Calculated properties

Within hybrid DFT (HSE06), GaAl4AsSb4 (Imm2, #44) (at 2 gigapascals) is found to have a calculated bandgap energy of 1.40 eV. Within hybrid DFT (HSE06), BaRhIrSn2 (I-4m2) (+2.4% biaxial strain in the (100) plane, other dimensions held) is found to have a calculated bandgap energy of 0.00 eV. Ca6Fe2O (Fm-3m, #225) was studied in hybrid DFT (HSE06), where its calculated bandgap energy equals 0.00 eV. Experimentally, ZnS (P63mc) has a band gap of 3.85 eV (4H). Within B3PW91, 4H-ZnS is found to have a calculated bandgap energy of 3.58 eV. Within vdW-DF3-opt2, TiNbGe2Si2 (F222, #22) is found to have a calculated bandgap energy of 0.00 eV. Rb2SrCdSb2 (P-4m2, #115) was studied in LDA (VWN), where its calculated bandgap energy equals 0.40 eV. Within rVV10, C2I4O2Pt2 (C2/c, #15) (at 6 gigapascals) is found to have a calculated bandgap energy of 1.01 eV. Within DFT-PBEsol, CoCuAg (I4mm, #107) (at 8 gigapascals) is found to have a calculated bandgap energy of 0.00 eV. Within LAK, Cs2KRbMg2Cd2Sb4 (Fmm2, #42) (-1.2% [100] uniaxial strain) is found to have a calculated bandgap energy of 0.62 eV. Within hybrid DFT (HSE06), Hf3IrAu2Al3 (P-62m, #189) (at 12 gigapascals) is found to have a calculated bandgap energy of 0.00 eV. MgInGaSiO6 (R3, #146) was studied in BEEF-vdW, where its calculated bandgap energy equals 2.78 eV. Al5BNP3As2 (Pm) (-1% biaxial strain in the (100) plane) was studied in hybrid DFT (HSE06), where its calculated bandgap energy equals 0.53 eV.